DFT results

Formula	Method	Remark	Result
the reaction CHCHO* + O* → CHCO* + OH* on Mo(111)	harmonic transition-state theory on r²SCAN+rVV10//rev-vdW-DF2	the same calculation in rev-vdW-DF2 missed its lab check on barriers	log10 of the forward rate constant in s⁻¹ (200 °C, per site at unit coverages) -0.7; log10 of the forward rate constant in s⁻¹ (300 °C, per site at unit coverages) 1.6; log10 of the forward rate constant in s⁻¹ (400 °C, per site at unit coverages) 3.3; log10 of the backward rate constant in s⁻¹ (300 °C, per site at unit coverages) 1.6
reaction of adsorbed cyclo[CH(O)CHCHCHCH] with adsorbed O to adsorbed cyclo[CCHCH(O)CHCH] and OH on Ru(10-11)	harmonic transition-state theory on rev-vdW-DF2	this method missed its lab check on barriers	log10 of the forward rate constant in s⁻¹ (200 °C, per site at unit coverages) -2.1; log10 of the forward rate constant in s⁻¹ (300 °C, per site at unit coverages) 0.6; log10 of the forward rate constant in s⁻¹ (400 °C, per site at unit coverages) 2.5; log10 of the backward rate constant in s⁻¹ (300 °C, per site at unit coverages) 4.7
dissociation of adsorbed NbCl₃ into NbCl₂* and Cl* on Si-terminated NbSi₂(10-12)	harmonic transition-state theory on optB88-vdW//rev-vdW-DF2	the same calculation in rev-vdW-DF2 missed its lab check on barriers; the surface itself rearranges	log10 of the forward rate constant in s⁻¹ (200 °C) 8.2; log10 of the forward rate constant in s⁻¹ (300 °C) 9.0; log10 of the forward rate constant in s⁻¹ (400 °C) 9.6; log10 of the backward rate constant in s⁻¹ (300 °C, per site at unit coverages) 9.3
the reaction cyclo[CCCHCHCHCH]* + O* → cyclo[CCCCHCHCH]* + OH* on Ir(211)	harmonic transition-state theory on rev-vdW-DF2	this method missed its lab check on barriers; the barrier may be too low, as DFT didn't follow the whole path	log10 of the forward rate constant in s⁻¹ (200 °C, per site at unit coverages) -4.8; log10 of the forward rate constant in s⁻¹ (300 °C, per site at unit coverages) -1.6; log10 of the forward rate constant in s⁻¹ (400 °C, per site at unit coverages) 0.6; log10 of the backward rate constant in s⁻¹ (300 °C, per site at unit coverages) -1.1
loss of one H atom from adsorbed CHCHCHCHC to the Rh(111) surface, leaving CCHCHCHC* and H*	harmonic transition-state theory on rev-vdW-DF2	this method missed its lab check on barriers	log10 of the forward rate constant in s⁻¹ (200 °C) 10.6; log10 of the forward rate constant in s⁻¹ (300 °C) 11.1; log10 of the forward rate constant in s⁻¹ (400 °C) 11.6; log10 of the backward rate constant in s⁻¹ (300 °C, per site at unit coverages) 7.6
reaction OH* → H* + O* on Mo/Si-terminated tetragonal MoSi2(110)	harmonic transition-state theory on rev-vdW-DF2	this method missed its lab check on barriers	log10 of the forward rate constant in s⁻¹ (200 °C) 6.8; log10 of the forward rate constant in s⁻¹ (300 °C) 7.9; log10 of the forward rate constant in s⁻¹ (400 °C) 8.7; log10 of the backward rate constant in s⁻¹ (300 °C, per site at unit coverages) 2.8
reaction cyclo[CH(Si)CHCHCHCH]* → (Cp)* + Si* on Ru/Si-terminated CsCl-type RuSi(110)	harmonic transition-state theory on RPBE//rev-vdW-DF2	-	log10 of the forward rate constant in s⁻¹ (200 °C) 7.7; log10 of the forward rate constant in s⁻¹ (300 °C) 8.7; log10 of the forward rate constant in s⁻¹ (400 °C) 9.3; log10 of the backward rate constant in s⁻¹ (300 °C, per site at unit coverages) 10.7
reaction of adsorbed TiBr₄ with adsorbed H to give adsorbed TiBr₃ and adsorbed HBr on Al-terminated γ-TiAl(110)	harmonic transition-state theory on rev-vdW-DF2	this method missed its lab check on barriers; only an estimate, as no saddle converged	log10 of the forward rate constant in s⁻¹ (200 °C, per site at unit coverages) -7.0; log10 of the forward rate constant in s⁻¹ (300 °C, per site at unit coverages) -3.3; log10 of the forward rate constant in s⁻¹ (400 °C, per site at unit coverages) -0.6; log10 of the backward rate constant in s⁻¹ (300 °C, per site at unit coverages) 12.1
dissociation step *CH₂C(O)O → *CH₂ + *CO₂ on the (111) facet of Ni	harmonic transition-state theory on r²SCAN+rVV10//rev-vdW-DF2	the same calculation in rev-vdW-DF2 missed its lab check on barriers	log10 of the forward rate constant in s⁻¹ (200 °C) 5.8; log10 of the forward rate constant in s⁻¹ (300 °C) 7.1; log10 of the forward rate constant in s⁻¹ (400 °C) 8.1; log10 of the backward rate constant in s⁻¹ (300 °C, per site at unit coverages) 8.6
the reaction SiClF3* → SiF3* + Cl* on Si-terminated Mo3Si(110)	harmonic transition-state theory on r²SCAN+rVV10//rev-vdW-DF2	the same calculation in rev-vdW-DF2 missed its lab check on barriers	log10 of the forward rate constant in s⁻¹ (200 °C) 8.1; log10 of the forward rate constant in s⁻¹ (300 °C) 8.8; log10 of the forward rate constant in s⁻¹ (400 °C) 9.2; log10 of the backward rate constant in s⁻¹ (300 °C, per site at unit coverages) 3.7; log10 of the reaction probability per collision from the gas (300 °C) -4.3
loss of one H atom from adsorbed CH₃C(C)CH₃ to the W(110) surface, leaving CH₃C(C)CH₂* and H*	harmonic transition-state theory on r²SCAN+rVV10//rev-vdW-DF2	the same calculation in rev-vdW-DF2 missed its lab check on barriers	log10 of the forward rate constant in s⁻¹ (200 °C) 9.4; log10 of the forward rate constant in s⁻¹ (300 °C) 10.0; log10 of the forward rate constant in s⁻¹ (400 °C) 10.4; log10 of the backward rate constant in s⁻¹ (300 °C, per site at unit coverages) 2.0
elementary step MoO₂Cl* → MoO₂* + Cl* on β-Mo₂N(001) (Mo/N termination)	harmonic transition-state theory on r²SCAN+rVV10//rev-vdW-DF2	the same calculation in rev-vdW-DF2 missed its lab check on barriers; may include the slab's own magnetism	log10 of the forward rate constant in s⁻¹ (200 °C) 9.4; log10 of the forward rate constant in s⁻¹ (300 °C) 10.0; log10 of the forward rate constant in s⁻¹ (400 °C) 10.5; log10 of the backward rate constant in s⁻¹ (300 °C, per site at unit coverages) 6.2
decomposition of adsorbed SiClOCH(CH₂N(CH₃)₂)(CH₃) to adsorbed SiOCH(CH₂N(CH₃)₂)(CH₃) and adsorbed Cl over the Ni/Si-terminated (111) surface of NiSi	harmonic transition-state theory on RPBE//rev-vdW-DF2	-	log10 of the forward rate constant in s⁻¹ (200 °C) 6.9; log10 of the forward rate constant in s⁻¹ (300 °C) 8.0; log10 of the forward rate constant in s⁻¹ (400 °C) 8.7; log10 of the backward rate constant in s⁻¹ (300 °C, per site at unit coverages) 1.2
elementary step CH₂N* → CH₂* + N* at the Al/Sc-terminated (111) surface of Al₃Sc	harmonic transition-state theory on RPBE//rev-vdW-DF2	-	log10 of the forward rate constant in s⁻¹ (200 °C) 0.4; log10 of the forward rate constant in s⁻¹ (300 °C) 2.6; log10 of the forward rate constant in s⁻¹ (400 °C) 4.1; log10 of the backward rate constant in s⁻¹ (300 °C, per site at unit coverages) -2.6
loss of one O atom from adsorbed HCHO to the Cu(111) surface, leaving CH₂* and O*	harmonic transition-state theory on optB88-vdW//rev-vdW-DF2	the same calculation in rev-vdW-DF2 missed its lab check on barriers	log10 of the forward rate constant in s⁻¹ (200 °C) -0.5; log10 of the forward rate constant in s⁻¹ (300 °C) 1.8; log10 of the forward rate constant in s⁻¹ (400 °C) 3.4; log10 of the backward rate constant in s⁻¹ (300 °C, per site at unit coverages) 5.5; log10 of the reaction probability per collision from the gas (300 °C) -12.6
the reaction SiI3N(CH3)2* → SiI2N(CH3)2* + I* on Si-terminated C54-TiSi2(111)	harmonic transition-state theory on r²SCAN+rVV10//rev-vdW-DF2	the same calculation in rev-vdW-DF2 missed its lab check on barriers	log10 of the forward rate constant in s⁻¹ (200 °C) 8.1; log10 of the forward rate constant in s⁻¹ (300 °C) 8.8; log10 of the forward rate constant in s⁻¹ (400 °C) 9.3; log10 of the backward rate constant in s⁻¹ (300 °C, per site at unit coverages) -1.7; log10 of the reaction probability per collision from the gas (300 °C) -2.4
the reaction CHC* → C2* + H* on Al-terminated θ-CuAl2(001)	harmonic transition-state theory on RPBE//rev-vdW-DF2	the surface itself rearranges	log10 of the forward rate constant in s⁻¹ (200 °C) 4.5; log10 of the forward rate constant in s⁻¹ (300 °C) 6.0; log10 of the forward rate constant in s⁻¹ (400 °C) 7.1; log10 of the backward rate constant in s⁻¹ (300 °C, per site at unit coverages) 8.9
the reaction Al(N(CH3)2)Br* → Al(N(CH3)2)* + Br* on Al-terminated Al3Ta(110)	harmonic transition-state theory on RPBE//rev-vdW-DF2	-	log10 of the forward rate constant in s⁻¹ (200 °C) 5.7; log10 of the forward rate constant in s⁻¹ (300 °C) 6.8; log10 of the forward rate constant in s⁻¹ (400 °C) 7.7; log10 of the backward rate constant in s⁻¹ (300 °C, per site at unit coverages) 12.6
cleavage of adsorbed NHN into adsorbed NH and one N adatom on the N-terminated (10-11) face of epsilon-TaN	harmonic transition-state theory on rev-vdW-DF2	this method missed its lab check on barriers	log10 of the forward rate constant in s⁻¹ (200 °C) 5.3; log10 of the forward rate constant in s⁻¹ (300 °C) 6.7; log10 of the forward rate constant in s⁻¹ (400 °C) 7.7; log10 of the backward rate constant in s⁻¹ (300 °C, per site at unit coverages) -8.4